oxygen vacancy near the interface of (0001)-oriented GaN with HfO₂, interface 2, GaN (0001̄) (N face)/amorphous HfO₂, d = 3.9 Å into the HfO₂, site bonded to 4 Hf atoms, Fermi level at the VBM of GaN, against O₂ molecules; HISS (remark: one site in one model; the defect moves or rebonds away from this site; a lower structure may be missing; not checked against measurements); E_form(q = +2): -1.26 eV
Si, defect pair of substitutional antimony and an interstitial carbon atom, M_tot = 0 μ_B at q = +1, M_tot = 1 μ_B at q = 0; DD-r2SCAN (remark: other motions may carry the capture; such barriers missed their lab check, and real ones can be far lower); Marcus-theory energy barrier to electron capture, initial charge +1: 0.30 eV
interfacial Ti in the Ir(111)/N-TiN(111) coincidence interface (N-terminated TiN), areal solute density 1/1.02 nm⁻², commensurate 16:13 surface cells, θ = 13.9°, ε(TiN) = 0.8%, 0.8%; RPBE (remark: the same calculation in r2SCAN missed its lab check; an idealized interface, with no sites tried inside the TiN); Rice-Wang strengthening energy per solute atom (positive = strengthening, negative = embrittling), solute remaining on the Ir surface: 0.38 eV
amorphous gallium zinc oxide with an atomic Ga:Zn ratio of 1:1, Zn atom (bonded to 4 O at 1.93 to 2.05 Å), defect-free quenched configuration #6; r2SCAN with semicore states (remark: such values missed their lab check; a learned potential made the glass); C_Q(⁶⁷Zn): 19.6 MHz
bare Ge(100), with buckled dimers (p(2×2)), reaction Ta(NMe2)5 → Ta(NMe2)4* + NMe2* (dissociative adsorption), slab model with a 1.28 nm² lateral cell; r2SCAN+rVV10; ZPE contribution to the surface reaction barrier Ea, referenced to the adsorbed reactant: -0.03 eV; ZPE(TS) − ZPE(separated reactants): -0.03 eV; zero-point vibrational contribution to ΔE_ads in the pre-reaction state: 0.00 eV; zero-point energy correction to the reaction energy from the separated reactants to the product: 0.02 eV
overall reaction Co(CO)₄(g) + 6 SiH₂I₂(g) = CoSi₂(s) + 4 SiHI₃(g) + 4 CO(g) + 4 H₂(g); optB88-vdW//rev-vdW-DF2 (remark: this method missed its lab check, putting depositions too far uphill); electronic energy change of the reaction, ΔE: 0.77 eV; reaction Gibbs energy at 200 °C with all gaseous species at partial pressures of 1 bar: -2.09 eV; reaction Gibbs energy at 300 °C with all gaseous species at partial pressures of 1 bar: -2.62 eV; reaction Gibbs energy at 400 °C with all gaseous species at partial pressures of 1 bar: -3.15 eV
one H atom on a free-standing graphene sheet with a 21.8° pentagon–heptagon tilt boundary; transition-state theory on rev-vdW-DF2 on r2SCAN+rVV10 geometries (remark: not checked against measurements; bonds of the sheet break open; the atom probably desorbs more easily than it passes; rough, by a factor of ten or more; no tunnelling); base-10 logarithm of the through-sheet barrier-crossing rate in s⁻¹ (from the landing position, 25 °C): -37.1; base-10 logarithm of the through-sheet barrier-crossing rate in s⁻¹ (from the landing position, 400 °C): -9.0
Pt in Fm3̄m, #225, Mg_Pt at the 60° 1/2⟨110⟩ dislocation, b = 1/2⟨110⟩, line direction ⟨110⟩, slip plane (111), defect spacing of 8.3 Å along the line; r2SCAN on PBEsol geometries (remark: this method missed its lab check in other metals); binding energy to the dislocation (positive = attractive): 0.02 eV
a-InGaZnO₄, O atom (bonded to 1 In, 2 Ga and 1 Zn; 3.59 Å from the defect) at interstitial H (charge -1; as H on metal; nearest metals Ga at 1.7 Å, Zn at 1.7 Å, Zn at 2.7 Å, Ga at 3.3 Å and Ga at 3.3 Å); HSE06 on r2SCAN geometries (remark: such values missed their lab check; a learned potential made the glass; usually not the lowest form at this charge; includes a lasting rearrangement of the glass); NQCC C_Q for ¹⁷O: 2.73 MHz
the product complex of the gas-phase ligand exchange GaH(CH3)2 + AlH3 → GaH2(CH3) + AlH2(CH3), singlet; r2SCAN-D4//ωB97X-D3(BJ) (remark: not checked against measurements); enthalpy relative to the separated reactants at 298 K: -152.4 kJ mol⁻¹
an As dangling bond (backed by three Ga) near the interface of HfO2 on GaAs(110), 1.2 Å into the GaAs from interface 2, the lower (110) face of GaAs against HfO2, total charge 0, reaction: As• + HF → As-F + H; r2SCAN (remark: one path at one site in one model; the dangling bond's spin starts on another atom; the released atom ends up bonded, not free; an end point may not be fully relaxed; the path dips below its start; the reactants have a lower arrangement; not checked against measurements); initial-state energy relative to the isolated neutral dangling bond and gas-phase HF: 0.21 eV
Ca-doped tetragonal (P42/nmc) ZrO₂ with Ca on 6.25% of cation sites and compensating vacancies on 3.12% of O sites, epitaxial constraint: polar phase (111), biaxial strain 0%, orientation of lowest energy for this phase, 1 SQS, Zr₃₀Ca₂O₆₂; r2SCAN+rVV10 (remark: not checked against measurements); one third of the trace of the optical dielectric tensor: 4.97
a-In–Ga–Zn–O with cation ratio In:Ga:Zn = 1:3:6, Zn atom (bonded to 4 O; 3.73 Å from the defect) at an O vacancy holding one H (charge -1; as H on metal; the missing O was bonded to 1 Ga and 3 Zn; nearest metals Zn at 1.5 Å, Ga at 1.7 Å, Zn at 2.0 Å, Zn at 2.3 Å and Ga at 3.4 Å); HSE06 on r2SCAN geometries (remark: such values missed their lab check; a learned potential made the glass; metals trap two of the electrons, and in HSE06 such forms are almost never as stable as charge +1); C_Q(⁶⁷Zn): 26.3 MHz
Pd segregant at the N-terminated Ru(0001)/TiN(111) coincidence interface, areal solute density 1/1.01 nm⁻², commensurate 16:13 surface cells, θ = 13.9°, ε(TiN) = 0.3%, 0.3%; RPBE (remark: not checked against measurements; an idealized interface, with no sites tried inside the TiN); impurity segregation energy from substitutional solution in bulk ruthenium, energetically most favourable site (negative if bound): -0.32 eV
clean NiSi(010) (Pnma setting, b the shortest axis), Cl atom (in Cl4W; bonded to W) of reacted WCl5 (split into Cl4W (on Ni and Si) and Cl (on Si)), at a coverage of 0.89/nm²; r2SCAN ΔSCF on r2SCAN+rVV10 geometries (remark: its lab check passed, but had no case like this; the thin slab distorts; the surface is metastable, as it has a lower form; other products may be lower; a charge-transfer final state, so the main line may lie higher); EB(Cl 2p3/2) (EF = 0, calibrated to one experimental line): 198.31 eV
unimolecular decomposition of FeBr(CO)₃(g) to Fe(CO)₃(g) and Br(g); CCSD(T)//ωB97X-D3(BJ) (remark: not checked against measurements; some of this molecule's thresholds have a large triples correction; a ground state's spin is unsure; spin-contaminated); dissociation energy at 0 K: 3.11 eV